Simulation summary

1. RhSi [Pnma], Pd on Si's site, rich limits set by the pure elements or spontaneous vacancies, ignoring other compounds: PBEsol on r2SCAN geometries (remark: not checked against measurements) solution energy (Rh-rich, Pd from bulk Pd) 1.33 eV, solution energy (Si-rich, Pd from bulk Pd) 3.10 eV